{"compound": "N on O's site near the interface of amorphous HfO2 on amorphous InGaZn4O7", "system": "0.8 Å into the amorphous InGaZn4O7 from interface 2, at a site bonded to 1 Hf + 1 In + 2 Zn", "method": "HSE06", "remark": "one site in one model; one charge is only metastable; the glass itself may hold the carrier; includes a wider rearrangement of the stack; not converged with the cell's size; this method missed its lab check; includes rebonding", "vertical level above valence band of amorphous InGaZn4O7 (charge +3 to +4) [eV]": 0.37, "relaxation energy after the vertical transition (charge +3 to +4) [eV]": 2.10, "mass-weighted displacement ΔQ between the charge states (+4/+3) [amu^½ Å]": 17.2}